Calculated properties

crystal	symmetry	method	result
Ag5Ga3	Immm	DFT-r2SCAN	mean Bader atomic volume of silver 17.6 Å³; mean Bader atomic volume of gallium 16.3 Å³
Mg4Pd15Sb	P4/mmm	DFT-r2SCAN	mean Bader atomic volume of magnesium 5.4 Å³; mean Bader atomic volume of palladium 18.0 Å³; mean Bader atomic volume of antimony 16.6 Å³